BaZn2As2 (P4/mmm) | DFT-r2SCAN (remark: without LO-TO splitting) | highest zone-center phonon frequency: 177 cm⁻¹
LaHfNbO6 (P-31c) | SevenNet-l3i5+D3(BJ) (machine-learned potential) | formation energy: -3.23 eV per atom
chalcopyrite ZnSiN2 | DFT-r2SCAN | calculated band gap: 3.76 eV
AcHgO6I (P312), +3% (10-10) biaxial strain, out-of-plane dimension fixed | DFT-r2SCAN | calculated smallest direct gap: 1.856 eV
HfNbCu2Si4 (P4mm) | PET-OMAD-S (machine-learned potential) | volume: 14.3 Å³ per atom
Cu4ZrS4 (I-42m) | MACE-MPA-0 (machine-learned potential) | formation energy: -0.62 eV per atom
MgPtZn (Amm2) | DFT-PBEsol | volume: 15.0 Å³ per atom
TiZn (P4/nmm), on the lattice of TiAg | DFT-r2SCAN | mean distance to the nearest neighbour: 2.840 Å | mean distance from the Zn site to its 12 nearest neighbours: 2.866 Å
AlInGa2N2As2 (Pm) | HISS | volume: 16.9 Å³ per atom
YRh2PtB (P4/mmm) | DFT-HSE06 | density of states within about 0.2 eV of the Fermi level: 0.039 states/eV per atom
ordered Sr0.5Ca0.5Ag2 (Cm) | DFT-PBEsol | calculated band gap: 0.00 eV
Nb2Pb (I4/mmm) | DFT-HSE06 | lowest optical phonon at the zone centre (negative if imaginary): 139.6 cm⁻¹
Mg4Au4AlGa3 (P-43m) | DFT-r2SCAN | formation energy: -0.43 eV per atom
La3Sb2Te (P-3m1) | DFT-PBEsol | lowest optical phonon at the zone centre (negative if imaginary): 71.60 cm⁻¹
In2Al2PAs3 (P-4m2), +2% (110) biaxial strain, out-of-plane dimension fixed | DFT-r2SCAN | lowest optical phonon at the zone centre (negative if imaginary): 60.46 cm⁻¹
half-Heusler LuPtBi (F-43m) | WC | density of states within about 0.2 eV of the Fermi level: 0.075 states/eV per atom
HgWO4 (C2/c) | HSE06+BSE | binding energy of the lowest direct exciton: 0.565 eV | refractive index at 589 nm with excitons: 2.325
HfVCN (P-6m2) | mBEEF (remark: doubtful: it includes the strain energy of another functional's geometry) | formation energy: -0.96 eV per atom
ZnCdSn2O6 (R3) | TASK | mean electron effective mass: 0.24 electron masses
LaCo2PtAl2 (Cccm) | DFT-PBEsol | calculated band gap: 0.00 eV
Ga2SbTe4 (I4/m) | PET-MAD-S 1.6 (machine-learned potential) | volume: 33.4 Å³ per atom
MnTa2O6 (C2/m) | DFT-r2SCAN | calculated band gap: 2.26 eV
Ta2O5 (Cmmm), +2.4% (010) biaxial strain, out-of-plane dimension fixed | DFT-PBEsol | lowest optical phonon at the zone centre (negative if imaginary): -228.1 cm⁻¹ | mean electronic relative permittivity: 5.596 | long-wavelength refractive index (mean over directions): 2.366 [lab value: unstrained Ta2O5 (phase not stated): electronic permittivity 4.84 (from refractive index squared), refractive index 2.28 (at 400 nm)]
CuIn2AsTe2 (I-4m2) | PBEsol+D3 | formation energy: -0.14 eV per atom
LiZnSn (F-43m) | SCAN+rVV10 | formation energy: -0.02 eV per atom
YSnN2 (R-3m) | DFT (LDA) | density of states within about 0.2 eV of the Fermi level: 0.718 states/eV per atom | mean Fermi velocity: 2.877 10⁵ m/s
NaAuZn2Sn (I4mm) | DFT-PBEsol | formation energy: -0.14 eV per atom
Heusler TiFe2Sn (Fm-3m), +3.6% shear deformation between [001] and [110] | MACE-MPA-0 (machine-learned potential) | lowest optical phonon at the zone centre (negative if imaginary): 219.7 cm⁻¹
Cu2Al3 (I4/mmm) | rSCAN (remark: doubtful: it includes the strain energy of another functional's geometry) | formation energy: -0.12 eV per atom
LuTe (P-6m2) | DFT-PBEsol | bulk modulus: 70 GPa
Sr4Bi2O (I4mm) | optB88-vdW | volume: 32.4 Å³ per atom
Ac4Se3STe2 (Cm) | DFT-HSE06 | mean distance from S to its 4 nearest neighbours: 2.991 Å | mean distance from Se to its 4 nearest neighbours: 3.042 Å